Calculated properties

1. interstitial H near the interface of amorphous La2O3 on amorphous SiO2, 5.3 Å into the amorphous La2O3 from interface 2, bonded to 1 O at charge +1, bonded to 3 La at charge -1, Fermi level at the VBM of amorphous La2O3, against H2 molecules: r2SCAN (remark: one site in one model; the H stays a proton, with its electrons on the stack's own atoms; not converged with the cell's size; not checked against measurements) E^f (q = 0) 0.88 eV
2. zinc monoxide in P6_3mc, wurtzite phase, (11-20) biaxial tension, equal in-plane strains, zero stress normal to the plane: PBEsol average in-plane true stress at 0.8% biaxial strain 1.49 GPa, average in-plane true stress at 2% biaxial strain 3.92 GPa, average in-plane true stress at 4% biaxial strain 8.15 GPa, average in-plane true stress at 6% biaxial strain 12.4 GPa, average in-plane true stress at 8% biaxial strain 16.4 GPa, average in-plane true stress at 10% biaxial strain 20.0 GPa